Simulation summary

We ran DD-PBE0 on interstitial F in amorphous InGaZnO4 of low density (5.24 g/cm³) (at a site where it rests at charge -1 as a fluoride ion, with F bonded to Zn at 2.00 Å, Zn at 2.03 Å, Fermi level at the conduction band minimum, against ½F2) (remark: a learned potential made the glass; not checked against measurements; one site in one model) and found that its formation energy (charge -1) is -3.93 eV. We ran rev-vdW-DF2 on cyclic CH2CH2CH2CH2CH2CH adsorbed on the Ru(0001) surface (remark: this method missed its lab check) and found that its formation energy (against CH4(g) and H2(g)) is 3.60 eV. We ran RPBE//rev-vdW-DF2 on CHCHCHC/NiAl(110) with mixed Al/Ni termination (remark: the same calculation in rev-vdW-DF2 missed its lab check) and found that its formation energy (against CH4(g) and H2(g)) is 6.59 eV. We ran r²SCAN on a single F-for-O substitution in an amorphous oxide with cation composition In:Ga:Zn = 10:1:1 (n-type limit (EF at the CBM), ½F2 and ½O2 reservoirs, O site with pre-defect bonds to In of 2.11, 2.18, 2.20 and 2.44 Å) (remark: a learned potential made the glass; not checked against measurements; one site in one model) and found that its formation energy (charge +1) is -1.84 eV. When oxygen interstitial (O_i) in a-In-Ga-Zn-O with In:Ga:Zn = 1:1:4 (at a site where it rests at charge 0 as a peroxide ion, with O bonded to Zn at 2.09 Å, Zn at 2.48 Å, In at 2.58 Å, and O bonded to Zn at 2.07 Å, In at 2.20 Å, In at 2.23 Å, Fermi level at the conduction band minimum, against ½O2) is calculated with HSE06 (remark: a learned potential made the glass; not checked against measurements, and a related check on crystals missed; a single hole may be bound too weakly; one site in one model), the formation energy (charge -1) is 0.37 eV. When oxygen interstitial (O_i) in a-In-Ga-Zn-O with In:Ga:Zn = 1:3:2 (at a site where it rests at charge 0 as a peroxide ion, with O bonded to Ga at 1.87 Å, Zn at 2.03 Å, and O bonded to Zn at 2.13 Å, In at 2.20 Å, Fermi level at the conduction band minimum, against ½O2) is calculated with HSE06 (relaxed in HSE06) (remark: a learned potential made the glass; not checked against measurements, and a related check on crystals missed; one site in one model; includes a lasting rearrangement of the glass), the formation energy (charge 0) is 0.84 eV. When N(ads) on Mo(110) predosed with O to 10.7 atoms per nm² (periodic surface cell of 1.12 square nanometres) is calculated with rev-vdW-DF2 (remark: this method missed its lab check on clean surfaces; the layer rearranges into a higher form than its reference, and a lower one may exist; the layer has a lower arrangement that the search missed), the formation energy (against NH3(g) and H2(g)) is -0.76 eV and the change in adsorption energy from the clean surface (positive if weaker) is 0.19 eV. We ran r2SCAN+rVV10//rev-vdW-DF2 on Ni(CH3CH(CH3)NC(CH2)NCH(CH3)CH3)(iPr-amd) adsorbed on Si-terminated NiSi2(111) (iPr-amd: N,N'-diisopropylacetamidinate) (remark: the same calculation in rev-vdW-DF2 missed its lab check) and found that its formation energy (against Ni(s), CH4(g), NH3(g) and H2(g)) is 13.20 eV. We ran optB88-vdW//rev-vdW-DF2 on CCHCHCHCHCO adsorbed on Rh(111) (remark: the same calculation in rev-vdW-DF2 missed its lab check) and found that its formation energy (against CH4(g), H2O(g) and H2(g)) is 5.69 eV. When Mo((CH3)3CN)2(N(CH3)2) adsorbed on Si-terminated Mo3Si(110) is calculated with optB88-vdW//rev-vdW-DF2 (remark: the same calculation in rev-vdW-DF2 missed its lab check), the formation energy (against Mo(s), CH4(g), NH3(g) and H2(g)) is 5.31 eV. We ran rev-vdW-DF2 on the Si-terminated MoSi2(10-11) slab (hexagonal bulk structure) with CH3CH2CH adsorbed (remark: this method missed its lab check) and found that its formation energy (against CH4(g) and H2(g)) is 1.51 eV. When PF2 on Si-terminated CoSi2(111) is calculated with optB88-vdW//rev-vdW-DF2 (remark: the same calculation in rev-vdW-DF2 missed its lab check), the formation energy (against HF(g), PH3(g) and H2(g)) is -1.50 eV.